Crystal & System & Method & Remark & Result \\
\hline
monoclinic (P21/c) HfO2 with Ti on 6.25% of the cation sites & clamped to the polar phase's (001) plane at -1% biaxial strain, in its own lowest orientation, one quasi-random Hf30Ti2O64 cell & r²SCAN+rVV10 & - & effective coordination number of Ti 5.9; mean bond length of Ti 2.009 Å; effective coordination number of Hf 6.7; mean bond length of Hf 2.115 Å; effective coordination number of O 3.4; mean bond length of O 2.108 Å \\
tetragonal P42/nmc ZrO$_{2}$ with Ti substituting 9.38% of the cations & fully relaxed Zr$_{29}$Ti$_{3}$O$_{64}$ supercell, one special quasi-random structure & r²SCAN+rVV10 & - & effective coordination number of Ti 4.3; mean bond length of Ti 1.885 Å; effective coordination number of Zr 6.5; mean bond length of Zr 2.145 Å; effective coordination number of O 3.1; mean bond length of O 2.113 Å \\
rutile TiO$_{2}$ with 2 Al_Ti and 1 V_O per 16-f.u. cell & film orientation: (101), in-plane lattice: clamped to SnO$_{2}$, space group: P1, configuration: lowest in energy found & r²SCAN+rVV10 & not checked against measurements; the rutile cell can't hold a distortion that may lower it; for one orientation of the dopants & effective coordination number of Ti 5.1; largest displacement of Ti from its ideal site 0.45 Å; largest displacement of O from its ideal site 0.17 Å \\
perovskite SrTiO$_{3}$ supercell of 4 formula units with 1 Ti replaced by Y and another 1 by Ta & lowest-energy configuration found, zero stress, space group P1 & r²SCAN+rVV10 & not checked against measurements & effective coordination number of Ti 5.1; largest displacement of Ti from its ideal site 0.21 Å; mean bond length of Y 2.201 Å; shortest bond of Y 2.185 Å; effective coordination number of Y 6; largest displacement of Y from its ideal site 0.07 Å \\
TiO$_{2}$:Ge (rutile, 7 Ge_Ti in 8 f.u.) & one quasi-random cell, stress-free, space group Immm & r²SCAN+rVV10 & not checked against measurements & effective coordination number of Ti 6; largest displacement of Ti from its ideal site 0.00 Å; largest displacement of O from its ideal site 0.05 Å \\
perovskite BaTiO$_{3}$ supercell of 8 formula units with 1 Ti replaced by Y and another 1 by Ta & lowest-energy arrangement identified, zero stress, space group Cm (No. 8) & r²SCAN+rVV10 & not checked against measurements & effective coordination number of Ti 4.6; largest displacement of Ti from its ideal site 0.27 Å; mean bond length of Ta 1.988 Å; shortest bond of Ta 1.926 Å; effective coordination number of Ta 5.9; largest displacement of Ta from its ideal site 0.09 Å \\
CaTiO$_{3}$ crystallized in a perovskite lattice & (110) film clamped to the lattice of SrRuO3, space group Pna21 & r²SCAN+rVV10 & not checked against measurements & effective coordination number of Ti 5.7; largest displacement of Ti from its ideal site 0.12 Å; largest displacement of O from its ideal site 0.46 Å \\
BaTiO$_{3}$ crystallized in a perovskite lattice & monoclinic Cm-phase film, (001) orientation, biaxial strain of -1% & r²SCAN+rVV10 & not checked against measurements; functionals give different space groups & effective coordination number of Ti 5.2; largest displacement of Ti from its ideal site 0.18 Å; largest displacement of O from its ideal site 0.04 Å \\
TiO$_{2}$ (anatase, 8 f.u.) with Ti partially replaced by 1 Mg and 2 Ta & lowest-energy arrangement identified, zero stress, space group Cm (No. 8) & r²SCAN+rVV10 & not checked against measurements & effective coordination number of Ti 5.9; largest displacement of Ti from its ideal site 0.09 Å; mean bond length of Mg 2.037 Å; shortest bond of Mg 1.985 Å; effective coordination number of Mg 5.8; largest displacement of Mg from its ideal site 0.04 Å \\
RP-structured Ca$_{3}$Ti$_{2}$O$_{7}$ & (001) film at 0% biaxial strain, space group Cmc21 & r²SCAN+rVV10 & not checked against measurements & effective coordination number of Ti 6; largest displacement of Ti from its ideal site 0.09 Å; largest displacement of O from its ideal site 0.44 Å \\
CaTiO$_{3}$ crystallized in a perovskite lattice & (001)-oriented film under +1% biaxial strain, space group P1 & r²SCAN+rVV10 & not checked against measurements & effective coordination number of Ti 5.9; largest displacement of Ti from its ideal site 0.08 Å; largest displacement of O from its ideal site 0.45 Å \\
non-polar orthorhombic (Pbcn) Hf0.5Zr0.5O2 with Ti on 18.8% of the cation sites & stress-free, one quasi-random Hf13Zr13Ti6O64 cell & r²SCAN+rVV10 & - & effective coordination number of Ti 5.5; mean bond length of Ti 1.962 Å; effective coordination number of Hf 5.8; mean bond length of Hf 2.074 Å; effective coordination number of Zr 5.8; mean bond length of Zr 2.091 Å \\